First-principles data

rev-vdW-DF2//r2SCAN+rVV10 predicts that the reaction Ti(NMe2)4 → Ti(NMe2)3* + NMe2* (dissociative adsorption) on GaAs(110) clean surface (A = 1.35 nm² per surface cell) (remark: r2SCAN+rVV10 missed its lab check on barriers; a higher saddle may lie on the way; the saddle covers only a later part of the step; the saddle covers only part of the step; the saddle may be that of another motion) has a backward reaction barrier of 0.34 eV. RPBE//r2SCAN+rVV10 predicts that the reaction O-H* + O-Ti(NMe2)3* → (O)2Ti(NMe2)2* + HNMe2 (later ligand exchange; following O-H* + Ti(NMe2)4 → O-Ti(NMe2)3* + HNMe2; the grafted Ti is bonded to one O of the surface) on hydroxylated anatase TiO2(001), with 4.7 terminal OH per nm² (1.28 nm² cell) (remark: r2SCAN+rVV10 missed its lab check on barriers; may be largely strain; the forward barrier counts from a state in which a bond has already changed; the starting surface has a lower form) has a reverse activation energy, taken as the largest rise from a minimum to a saddle point of 0.13 eV. r2SCAN+rVV10 gives a Si dangling bond (backed by two Si and one Ge, a model of the Pb1 centre) near the interface of SiO2 on Si0.75Ge0.25(001) coherently strained to Si (1.0 Å into the Si0.75Ge0.25 from interface 1, total charge 0, reaction: Si• + H2S → Si-SH + H) (remark: one path at one site in one model; an end point may not be fully relaxed; the end is hardly a minimum; not checked against measurements) an activation energy for the reverse reaction, Ea,r of 0.01 eV and a reaction energy of 1.70 eV. HSE06-D3(BJ)//r2SCAN+rVV10 with a ωB97M-V cluster correction predicts that the reaction Ge-O-H* + ZnEt2 → Ge-O-ZnEt* + C2H6 (next cycle's ligand exchange; following O-H* + GeCl4 → O-GeCl3* + HCl and then O-GeCl3* + H2O → O-GeCl2(OH)* + HCl and then O-GeCl2(OH)* + H2O → O-GeCl(OH)2* + HCl and then O-GeCl(OH)2* + H2O → O-Ge(OH)3* + HCl; the grafted Ge is bonded to one O of the surface) on (101) surface of α-cristobalite SiO2 with 4.9 Q³ silanols per nm² (in-plane supercell area of 1.63 nm²) (remark: r2SCAN+rVV10 missed its lab check on barriers; other bonds change too) has a reverse barrier height measured from the adsorbed product state of 2.03 eV. RPBE//r2SCAN+rVV10 gives the etch step (*N)2SiF2 + Cl(g) → (*N)SiClF2 + *N• (Cl• breaking the Si-N back bond, from the Si side; once the site has reacted with 1 HF; the site also has a dative bond to *NH2) on β-Si3N4(0001) with 6.0 F and 6.0 NH per nm² (1.50 nm² cell) (remark: r2SCAN+rVV10 missed its lab check on barriers; any barrier to the etchant's arrival is left out; other bonds change too; semilocal DFT tends to lower or remove radicals' barriers; the saddle covers only a later part of the step; the saddle covers only part of the step; the saddle may be that of another motion) a backward reaction barrier of 0.85 eV. r2SCAN+rVV10 predicts that a near-interface Si dangling bond backed by three Si, HfSiO4 on Si(001) (0.6 Å into the Si from interface 1, the upper (001) face of Si against HfSiO4, total charge 0, reaction: Si• + HF → Si-F + H) (remark: one path at one site in one model; the released atom ends up bonded, not free; the climb out of an intermediate well exceeds this barrier; more than one step, with one saddle converged; not checked against measurements) has an activation energy for the reverse reaction, Ea,r of 0.51 eV. HSE06-D3(BJ)//r2SCAN+rVV10 predicts that the etch step (*Si)2(*SiH)SiBr + Br2(g) → (*Si)2SiBr2 + *SiHBr (Br2 breaking the Si-Si dimer bond) on (2×1)-reconstructed Si(100) surface with each dimer atom capped by a single H (simulation cell of 1.18 nm²) (remark: r2SCAN+rVV10 missed its lab check on barriers; a lower path may exist; for an etchant aimed at that atom, though a free one may go elsewhere; the molecule's second half may instead land elsewhere or escape) has a ΔE‡_rev of 2.68 eV. HSE06-D3(BJ)//r2SCAN+rVV10 gives the etch step COF2(g) → COF (on 1 La and 1 O) + F (on 3 La), with the surface's La-O formed (COF2 breaking its C-F bond) on bare hexagonal La2O3(0001) (simulation cell of 1.20 nm²) (remark: not checked against measurements; the path starts from an adduct; the saddle covers only a later part of the step; the saddle covers only part of the step) a ΔE‡_rev of 0.70 eV. rev-vdW-DF2//r2SCAN+rVV10 gives the reaction GaCl3(g) → GaCl2* + Cl* (dissociative adsorption; GaCl2 goes to the N rest atom and Cl to the Al adatom) at an adatom and the nearest rest atom (bare Al and bare N) on AlN (000-1) surface, 2×2, Al adatoms, otherwise adsorbate-free (A = 1.00 nm² per surface cell) (remark: r2SCAN+rVV10 missed its lab check on barriers; other bonds change too) a backward reaction barrier of 0.03 eV. rev-vdW-DF2//r2SCAN+rVV10 predicts that the ligand transfer O* + COCl2 → O-COCl* + Cl*, which hands Cl to a top Al atom (originally bonded to 3 O) on bare α-Al2O3(0001) (1.37 nm² cell) (remark: not checked against measurements; includes a rearrangement of the surface; the barrier may be largely the molecule's release from another site) has a backward reaction barrier of 2.09 eV. HSE06 hybrid DFT predicts that V_O near the SiO2/4H-SiC interface, polar (0001) and (000-1) faces (5.2 Å into the amorphous SiO2 from interface 1, the Si face, (0001), of 4H-SiC against SiO2, total charge +1, reaction: Si-H-Si → Si-Si + H on a nearby anion) (remark: one path at one site in one model; the products have a lower arrangement; not checked against measurements) has an activation energy for the reverse reaction, Ea,r of 1.49 eV and a reaction energy of 0.95 eV. RPBE predicts that a Ga dangling bond (backed by three As) near the interface of Al2O3 on In0.5Ga0.5As(110) (1.2 Å into the In0.5Ga0.5As from interface 1, the upper (110) face of In0.5Ga0.5As against Al2O3, total charge 0, reaction: Ga-H + H2O → Ga-OH + H2) (remark: one path at one site in one model; the products have a lower arrangement; not checked against measurements) has an activation energy for the reverse reaction, Ea,r of 0.80 eV and a reaction energy of -0.03 eV. rev-vdW-DF2//r2SCAN+rVV10 predicts that the etch step *NH + HCl(g) → Cl (on 2 W) + *NH-H (HCl splitting its H-Cl bond; once the site has reacted with 1 HCl) on bare tetragonal W2N(001), of the β-Mo2N type (surface area of 1.46 nm² per cell) (remark: not checked against measurements; a barrierless path may exist; a higher saddle may lie on the way; a lower path may exist; its electronic state is in doubt; the product is barely a minimum; the reference surface relaxed to a lower form; the saddle covers only a later part of the step; the saddle covers only part of the step; the surface is metastable, as it has a lower form) has a backward reaction barrier of -0.01 eV. r2SCAN+rVV10 gives a Si dangling bond (backed by two Si and one Ge, a centre of the Pb family) near the interface of SiO2 on Si0.5Ge0.5(001) strained to Si (0.9 Å into the Si0.5Ge0.5 from interface 1, total charge 0, reaction: Si-H + H′2 → Si-H′ + HH′) (remark: one path at one site in one model; the products have a lower arrangement; the same calculation in HSE06 missed its lab check) an activation energy for the reverse reaction, Ea,r of 2.38 eV and a reaction energy of 0.09 eV. rev-vdW-DF2//r2SCAN+rVV10 predicts that the reaction Mg(C5H5)2(g) → MgC5H5* + C5H5* (dissociative adsorption; MgC5H5 goes to the Ga atom and C5H5 to the N atom) at two top atoms that face each other across a trough (bare Ga and bare N) on bare GaN(11-20) surface (A = 1.14 nm² per surface cell) (remark: r2SCAN+rVV10 missed its lab check on barriers; a higher saddle may lie on the way; a lower path may exist; crowded by its periodic images; one fragment hasn't reached its own site; the saddle covers only a later part of the step; the saddle covers only part of the step) has a backward reaction barrier of 1.53 eV. rev-vdW-DF2//r2SCAN+rVV10 predicts that the etch step (*Si)GeCl3 + *Ge-Cl → *Si + *Ge + GeCl4(g) (GeCl4 leaving, with a neighbour's Cl; once the site has reacted with 2 Cl2) on Si0.5Ge0.5(100)-2×1 with one Cl saturating the dangling bond of each dimer atom (at the Ge that starts bonded to Cl at 2.18, Cl at 2.18, Cl at 2.19, Cl at 2.78 and Si at 2.53 Å, whose 2.53 Å bond breaks, 1.22 nm² cell) (remark: r2SCAN+rVV10 missed its lab check on barriers; a higher saddle may lie on the way; includes the strain of a crowded layer; may include the relief of strain in an etched pit; one random arrangement of the alloy; the saddle covers only a later part of the step; the saddle covers only part of the step) has an activation energy of the reverse reaction starting from the adsorbed products of 0.76 eV.